Calculated properties

We ran r2SCAN+U on CuB4O7 [Cmcm] (element: Cu) and found that its Cu EFG V$_{zz}$ is -18.22 10²¹ V/m², its field-gradient asymmetry (V$_{xx}$ − V$_{yy}$)/V$_{zz}$ at the Cu nucleus is 0.03, its quadrupolar coupling constant C$_{Q}$ of copper-63 is 96.91 MHz and its nuclear quadrupole resonance (NQR) frequency of copper-63 is 48.46 MHz.